DFT results

r²SCAN+rVV10//rev-vdW-DF2 run on Al(Me-amd) adsorbed on Cu(111), Me-amd: N,N'-dimethylacetamidinate (remark: the same calculation in rev-vdW-DF2 missed its lab check) finished: formation energy (against Al(s), CH4(g), NH3(g) and H2(g)) = 2.98 eV
r2SCAN meta-GGA run on aluminum phosphide (F-43m), [110] tensile deformation with full transverse and shear relaxation finished: shortest Al-P distance (among the unstrained crystal's neighbours, at the highest stress) = 2.34 Å, longest Al-P distance (among the unstrained crystal's neighbours, at the highest stress) = 2.64 Å
r²SCAN+rVV10 on rev-vdW-DF2 geometries run on bare (110) surface of RuAl, ordered monolayer of the phosphonic acid C11H26NO3P (R-PO(OH)2 → RPO3H* + ½ H2, R = 11-aminoundecyl), molecules packed at 3.99 per nm², 1 to a cell (remark: not checked against measurements; r2SCAN+rVV10's magnetism here may be an artefact) finished: reaction energy per molecule (from the uncoated surface and the gas, negative if favourable) = -2.93 eV, work function of the uncoated surface = 4.80 eV
r²SCAN+rVV10 run on Q³ α-cristobalite SiO2(101) surface (4.9 SiOH nm⁻²), band of the O-H stretch of hydrogen-bonded OH bonded to Si (one mode per cell) at the reacting site after the step O-MoOCl3* + H2O → O-MoOCl2(OH)* + HCl (earlier: MoOCl4 binds at O-H and loses Cl as HCl), A_cell = 1.6 nm² (remark: such values missed their lab check in r2SCAN+rVV10; the product may have lower forms) finished: harmonic wavenumber = 3509 cm-1, harmonic wavenumber with D in place of H = 2557 cm-1
r2SCAN meta-GGA run on GaAs (F-43m), interstitial O at the perfect screw dislocation, Burgers vector 1/2⟨110⟩, line along ⟨110⟩, core structure: glide set, reconstructed with a double period, one defect per 16.0 Å of line (remark: this method missed its lab check in Si) finished: binding energy to the dislocation (positive if they attract, charge 0) = 2.21 eV
HSE06 on r²SCAN geometries run on amorphous In-Ga-Zn oxide (In:Ga:Zn = 3:1:2), In atom (bonded to 6 O; 3.26 Å from the defect) at an O vacancy holding one H (charge -1; as H on metal; the missing O was bonded to 1 In, 1 Ga and 2 Zn; nearest metals Ga at 2.0 Å, Zn at 2.1 Å, Zn at 2.1 Å, In at 2.5 Å and Ga at 3.3 Å) (remark: such values missed their lab check, which had only other elements; a learned potential made the glass; it may ionize in a larger cell; metals trap two of the electrons, and in HSE06 such forms are almost never as stable as charge +1) finished: quadrupole coupling C_Q of ¹¹⁵In = -191 MHz
r²SCAN+rVV10 run on β-Si3N4(0001) with 6.0 OH/nm² and 6.0 NH/nm², loss peak (mostly the O-H stretch of hydrogen-bonded OH bonded to Si) in the infrared difference spectrum (after less before, reacting groups only, field normal to the surface, 20 cm-1 line width) of the step O-H* + HfCl4 → O-HfCl3* + HCl, A_cell = 1.5 nm² (remark: not checked against measurements; the product may have lower forms) finished: infrared intensity lost (per cell, as that of one line of the same height) = 14 km/mol
DFT (PBEsol) run on Si (001) (2×1 phase, H-capped elsewhere), band of the rock of SiH3 bonded to Ge (2 modes per cell) at the reacting site after the step Si2H6(g) → SiH3* + SiH3* (at neighbouring atoms of two dimers in one row (bare Si and bare Ge)), A_cell = 2.4 nm² (remark: not checked against measurements; the product may have lower forms) finished: infrared intensity (per cell, field normal to the surface) = 0.2 km/mol
r2SCAN meta-GGA run on amorphous indium zinc oxide with an atomic In:Zn ratio of 2:1, O atom (of a hydroxyl; neighbours In at 2.11 Å (which has 5 O), In at 2.28 Å (6 O); H at 0.994 Å; 0.99 Å from the defect) at interstitial H (charge +1; as a hydroxyl; nearest metals Zn at 2.5 Å, In at 2.6 Å, In at 2.6 Å, Zn at 2.7 Å and In at 2.8 Å) (remark: such values missed their lab check; a learned potential made the glass; the sign means little, as η is near 1) finished: quadrupole coupling C_Q of ¹⁷O = 4.41 MHz, field-gradient asymmetry η = 0.94
HSE06 ΔSCF on r²SCAN+rVV10 geometries run on amorphous Al2O3 with 7.2 OH per nm², Cl atom (in Cl3Ti; bonded to Ti; one of 3 alike) of the adsorbed product of the step O-H* + TiCl4 → O-TiCl3* + HCl, coverage 0.90 per nm² (remark: its lab check passed, but had no case like this; one small patch, and a learned potential made the glass; the surface is metastable, as it has a lower form; the product may have lower forms) finished: core-level Cl 2p3/2 binding energy (from the vacuum level of the adsorbate-free surface, calibrated to one measured line) = 204.21 eV
HSE06 hybrid DFT run on (110) twin boundary in monoclinic HfO2 with La substituted on a Hf site, q = -1, 1 solute atom per 1.15 nm² (remark: not checked against measurements; no finite-size charge correction) finished: segregation energy from a substitutional site in bulk HfO2 (negative if bound) (most stable site) = -0.81 eV
rev-vdW-DF2 run on dissociation of adsorbed H2O into adsorbed OH and H on CO-precovered Mo(321) (9.0 CO per nm²), lateral cell area: 1.11 nm² (remark: the layer has a lower arrangement that the search missed; the layer rearranges into a higher form than its reference, and a lower one may exist; the search may have missed a lower arrangement of the layer) finished: O-H distance in the transition state (breaking bond) = 1.39 Å, magnitude of the transition state's imaginary frequency (rigid slab) = 1310 cm-1, net Bader charge on the adsorbate in the transition state = -0.40 e, zero-point correction to the forward barrier = -0.22 eV